CaZn2Si2 [I4/mmm] by DFT (r2SCAN) => magnetic moment 0.00 μB per atom
V2CrC3 [P63/mmc, No. 194] by DFT (PBE) => magnetic moment 0.00 μB per atom
HfTaVO6 [P42nm, No. 102] by DFT (PBE) => magnetic moment 0.22 μB per atom
LuYZr2N4 [P4/mmm] by DFT (r2SCAN) => magnetic moment 0.00 μB per atom
weissbergite (TlSbS2) [P-1, No. 2] by DFT (PBE) => magnetic moment 0.00 μB per atom
Ni4Nb2O9 [C2/c, No. 15] by r2SCAN+U => magnetic moment 0.00 μB per atom
Nb4MoOs3 [Im-3m, No. 229] by DFT (PBE) => magnetic moment 0.00 μB per atom
Y2NiIr [Amm2, No. 38] by DFT (r2SCAN) => magnetic moment 0.00 μB per atom
Sr3CaSiI4 [C2/m, No. 12] by r2SCAN+rVV10 => magnetic moment 0.00 μB per atom
TiVP [P-62m, No. 189] by DFT (r2SCAN) => magnetic moment 0.41 μB per atom
orthorhombic perovskite LuCoO3 by DFT (PBE) => magnetic moment 0.00 μB per atom
BaAuAl3 [I4mm, No. 107] by DFT (PBE) => magnetic moment 0.00 μB per atom
AgV3Se6 [P-31m] by r2SCAN+rVV10 => magnetic moment 0.41 μB per atom
Hf3N3SeCl [R3m, No. 160] by r2SCAN+rVV10 => magnetic moment 0.00 μB per atom
V2BS [P63/mmc, No. 194] by DFT (PBE) => magnetic moment 0.00 μB per atom
CaLuMnGe2 [Cmcm, No. 63] by DFT (r2SCAN) => magnetic moment 0.00 μB per atom
Na4Mn3O8 [F222, No. 22] by r2SCAN+U => magnetic moment 0.60 μB per atom
Pd5CdSe [P4/mmm, No. 123] by DFT (r2SCAN) => magnetic moment 0.00 μB per atom
Co3TeO6 [R3] by r2SCAN+rVV10 (remark: the magnetic order is undecided) => magnetic moment 0.30 μB per atom
Ta3NiSe [Pmc21] by r2SCAN+rVV10 => magnetic moment 0.00 μB per atom
CaAu4Zn2 [I4/mmm, No. 139] by DFT (r2SCAN) => magnetic moment 0.00 μB per atom
Th2RuSi3 [C2221, No. 20] by DFT (r2SCAN) => magnetic moment 0.00 μB per atom
K2SrCr2O8 [R-3m, No. 166] by DFT (r2SCAN) => magnetic moment 0.00 μB per atom
CrTiOsO6 [P42nm, No. 102] by r2SCAN+U => magnetic moment 0.00 μB per atom
Li3ZnGaGe4 [P63mc, No. 186] by DFT (PBE) => magnetic moment 0.00 μB per atom
ThCo2As2 [I4/mmm, No. 139] by DFT (r2SCAN) => magnetic moment 0.00 μB per atom
CaMo2B6 [P6/mmm] by DFT (PBE) => magnetic moment 0.00 μB per atom
Mn3InC [Pm-3m, No. 221] by DFT (r2SCAN) (remark: the magnetic order is undecided) => magnetic moment 0.00 μB per atom
MoO2Cl2 [Fmm2] by vdW-DF3-opt2 => magnetic moment 0.00 μB per atom
ZrTi2N [Cmmm, No. 65] by DFT (r2SCAN) => magnetic moment 0.00 μB per atom
Sc2Ir5SiB2 [P4/mbm, No. 127] by DFT (PBE) => magnetic moment 0.00 μB per atom
Pb2TiO6 [P42/mnm, No. 136] by DFT (r2SCAN) => magnetic moment 0.00 μB per atom